DFT results

| Compound | Symmetry | Method | Remark | Result |
|---|---|---|---|---|
| HfNb2Te9 | P21/m | optB86b-vdW | - | density 7.58 g/cc; E_compound − E_competing phases 40 meV/atom; N(E_F) 0.34 per eV per atom |
| AgTa4S8 | No. 186 | r2SCAN | - | formation energy from the elements -1.12 eV atom⁻¹ |
| Cd2Cr3IrS8 | C2/m | HSE06 | - | theoretical band gap 1.15 eV |
| TlPbF3 | No. 62 | HSE06 | - | formation energy from the elements -2.10 eV atom⁻¹ |
| TaCu3Po3Se | No. 28 | r2SCAN | another defect is cheaper | E_form of the lowest-energy stoichiometric antisite pair 2.77 eV |
| LiHf2RuBi2 | P4/mmm | r2SCAN | - | net magnetization 0.00 Bohr magnetons per atom |
| ScMo3B8(011) surface | No. 69 | r2SCAN | - | workfunction 4.01 eV |
| Ru2VGe(110) surface | No. 225 | r2SCAN | on (110), O next to V, H to Ru and V | dissociation barrier of adsorbed H2O (r2SCAN) 0.52 eV; E_TS(H2O dissociation, r²SCAN) -0.29 eV; r2SCAN energy of H2O fragments coadsorbed on neighboring sites -1.80 eV |